Calculated properties

PBEsol ΔSCF on r2SCAN+rVV10 geometries run on hydroxylated monoclinic HfO2 (-111) facet with 2.3 terminal OH and 2.3 μ-OH groups per nm², C atom (in C4H10Al; bonded to 2 H, C and Al; C-C 1.54 Å, C-Al 1.97 Å) of the adsorbed product of the step O-H* + AlEt3 → O-AlEt2* + C2H6, surface concentration Γ = 0.76 nm⁻² (remark: its lab check passed, but had no case like this; the product may have lower forms) finished: core-level C 1s binding energy (from the vacuum level of the adsorbate-free surface, calibrated to one measured line) = 288.40 eV
HSE06 ΔSCF on r2SCAN+rVV10 geometries run on bare amorphous InGaZnO4 substrate, C atom (bonded to O and 2 C, and to O of the surface) of intact adsorbed hexafluoroacetylacetone (enol), surface concentration Γ = 0.86 nm⁻² (remark: its lab check passed, but had no case like this; one small patch, and a learned potential made the glass; at best metastable, as a reacted form is lower; a bond of the surface opens) finished: core-level C 1s binding energy (from the vacuum level of the adsorbate-free surface, calibrated to one measured line) = 294.85 eV
r2SCAN ΔSCF on r2SCAN+rVV10 geometries run on adsorbate-free Ru(0001), C atom (bonded to 3 H and N; C-N 1.45 Å; one of 4 alike) of intact adsorbed Sn(NMe2)4, surface concentration Γ = 0.99 nm⁻² (remark: its lab check passed, but had no case like this; partly dissociated, with a bond stretched by over 18%; at best metastable, as a reacted form is lower) finished: core-level C 1s binding energy (from the Fermi level, calibrated to one measured line) = 284.82 eV
r2SCAN ΔSCF on r2SCAN+rVV10 geometries run on clean NiSi(010) (Pnma setting, b the shortest axis), C atom (bonded to 3 F and C) of intact adsorbed CF3COOH, surface concentration Γ = 0.89 nm⁻² (remark: its lab check passed, but had no case like this; the thin slab distorts; the surface is metastable, as it has a lower form; at best metastable, as a reacted form is lower) finished: core-level C 1s binding energy (from the Fermi level, calibrated to one measured line) = 291.76 eV